Calculated properties

| crystal | symmetry | system | method | remark | result |
|---|---|---|---|---|---|
| Y20FeSi11 (yttrium iron silicide) | Amm2 | dilute Fe solute | DFT (r2SCAN) | - | heat of solution of the dopant 0.76 eV; heat of solution of the dopant at saturation 0.78 eV; change of volume by one atom of the dopant 0.2 Å³; binding energy of the dopant with a vacancy 0.04 eV |
| Hf24InSi15 (hafnium indium silicide) | Imm2 | dilute In solute | DFT (r2SCAN) | with the In on Hf | heat of solution of the dopant 0.61 eV; heat of solution of the dopant at saturation 0.65 eV; change of volume by one atom of the dopant -0.6 Å³; binding energy of the dopant with a vacancy 0.99 eV |
| La28IrPd11 | Cm | dilute Ir solute | DFT (r2SCAN) | - | heat of solution of the dopant -2.21 eV; heat of solution of the dopant at saturation -0.09 eV; change of volume by one atom of the dopant -3.3 Å³; binding energy of the dopant with a vacancy -0.21 eV |
| Ti11HgB24 | R-3m | dilute Hg solute | DFT (r2SCAN) | - | heat of solution of the dopant 5.61 eV; heat of solution of the dopant at saturation 5.61 eV; change of volume by one atom of the dopant 8.2 Å³; binding energy of the dopant with a vacancy 0.59 eV |
| ordered Ta3W0.875Mo0.125 | Fm-3m | dilute Mo solute | DFT (r2SCAN) | with the Mo on Ta | heat of solution of the dopant -0.49 eV; heat of solution of the dopant at saturation -0.03 eV; change of volume by one atom of the dopant -2.5 Å³ |
| La28FePd11 | Cm | dilute Fe solute | DFT (r2SCAN) | - | heat of solution of the dopant 0.64 eV; heat of solution of the dopant at saturation 0.64 eV; change of volume by one atom of the dopant -2.1 Å³ |
| Hf24ZnGe15 (hafnium zinc germanide) | Imm2 | dilute Zn solute | DFT (r2SCAN) | - | heat of solution of the dopant 0.23 eV; heat of solution of the dopant at saturation 0.41 eV; change of volume by one atom of the dopant 0.2 Å³; binding energy of the dopant with a vacancy -0.53 eV |
| Zr48IrSi15 (zirconium iridium silicide) | P1 | dilute Ir solute | DFT (r2SCAN) | - | heat of solution of the dopant -1.78 eV; heat of solution of the dopant at saturation 0.51 eV; change of volume by one atom of the dopant 1.8 Å³; binding energy of the dopant with a vacancy 0.20 eV |
| Hf15AgSi16 | Cm | dilute Ag solute | DFT (r2SCAN) | with the Ag on Si | heat of solution of the dopant 1.12 eV; heat of solution of the dopant at saturation 1.12 eV; change of volume by one atom of the dopant 7.9 Å³; binding energy of the dopant with a vacancy -0.36 eV |
| ZrTa24W7 intermetallic | Fm-3m | dilute Zr solute | DFT (r2SCAN) | - | heat of solution of the dopant 0.60 eV; heat of solution of the dopant at saturation 0.60 eV; change of volume by one atom of the dopant 6.6 Å³ |
| MgHf15Si16 (magnesium hafnium silicide) | Cm | dilute Mg solute | DFT (r2SCAN) | - | heat of solution of the dopant 0.65 eV; heat of solution of the dopant at saturation 0.96 eV; change of volume by one atom of the dopant 1.3 Å³; binding energy of the dopant with a vacancy 0.18 eV |
| Ti35Nb | P-6m2 | dilute Nb solute | DFT (r2SCAN) | - | heat of solution of the dopant 0.37 eV; heat of solution of the dopant at saturation 0.37 eV; change of volume by one atom of the dopant 1.2 Å³; binding energy of the dopant with a vacancy 0.11 eV |
| PtAg24Sn7 | Imm2 | dilute Pt solute | DFT (r2SCAN) | with the Pt on Ag | heat of solution of the dopant -0.56 eV; heat of solution of the dopant at saturation 0.76 eV; change of volume by one atom of the dopant -3.6 Å³; binding energy of the dopant with a vacancy 0.13 eV |
| Zr15InSi16 (zirconium indium silicide) | Cm | dilute In solute | DFT (r2SCAN) | with the In on Si | heat of solution of the dopant 0.56 eV; heat of solution of the dopant at saturation 0.80 eV; change of volume by one atom of the dopant 10.7 Å³; binding energy of the dopant with a vacancy 0.08 eV |
| Nb18CrGa11 | C2 | dilute Cr solute | DFT (PBEsol) | with the Cr on Nb | heat of solution of the dopant 0.98 eV; heat of solution of the dopant at saturation 0.98 eV; change of volume by one atom of the dopant -5.5 Å³; binding energy of the dopant with a vacancy 0.30 eV |
| ScZr16Si7 (scandium zirconium silicide) | I422 | dilute Sc solute | DFT (r2SCAN) | with the Sc on Zr | heat of solution of the dopant 0.16 eV; heat of solution of the dopant at saturation 0.31 eV; change of volume by one atom of the dopant 0.4 Å³; binding energy of the dopant with a vacancy 0.15 eV |
| Ta11OsSi24 (tantalum osmium silicide) | C2 | dilute Os solute | DFT (r2SCAN) | - | heat of solution of the dopant -0.12 eV; heat of solution of the dopant at saturation 1.32 eV; change of volume by one atom of the dopant -5.5 Å³; binding energy of the dopant with a vacancy 0.65 eV |
| Hf24CrSi15 (hafnium chromium silicide) | Imm2 | dilute Cr solute | DFT (r2SCAN) | with the Cr on Hf | heat of solution of the dopant 0.60 eV; heat of solution of the dopant at saturation 0.68 eV; change of volume by one atom of the dopant -6.0 Å³; binding energy of the dopant with a vacancy 0.48 eV |
| Ru15InB24 (ruthenium indium boride) | P3m1 | dilute In solute | DFT (r2SCAN) | - | heat of solution of the dopant 4.54 eV; heat of solution of the dopant at saturation 4.61 eV; change of volume by one atom of the dopant 7.8 Å³; binding energy of the dopant with a vacancy 1.35 eV |
| W7Mo24Pt intermetallic | Fm-3m | dilute Pt solute | DFT (r2SCAN) | - | heat of solution of the dopant 0.36 eV; heat of solution of the dopant at saturation 1.06 eV; change of volume by one atom of the dopant -0.5 Å³; binding energy of the dopant with a vacancy 0.61 eV |
| CaNb15C8 | Cm | dilute Ca solute | DFT (r2SCAN) | - | heat of solution of the dopant 2.81 eV; heat of solution of the dopant at saturation 2.81 eV; change of volume by one atom of the dopant 6.2 Å³; binding energy of the dopant with a vacancy 0.93 eV |
| CrTi15N16 (chromium titanium nitride) | Im-3m | dilute Cr solute | DFT (r2SCAN) | - | heat of solution of the dopant -0.37 eV; heat of solution of the dopant at saturation 0.32 eV; change of volume by one atom of the dopant -1.0 Å³; binding energy of the dopant with a vacancy -0.05 eV |
| La28Pd11Ga intermetallic | Cm | dilute Ga solute | DFT (r2SCAN) | - | heat of solution of the dopant -1.30 eV; heat of solution of the dopant at saturation 0.20 eV; change of volume by one atom of the dopant 6.8 Å³; binding energy of the dopant with a vacancy 0.02 eV |
| SrY15Si16 | Cmm2 | dilute Sr solute | DFT (r2SCAN) | - | heat of solution of the dopant -0.26 eV; heat of solution of the dopant at saturation 0.64 eV; change of volume by one atom of the dopant 9.2 Å³; binding energy of the dopant with a vacancy 0.19 eV |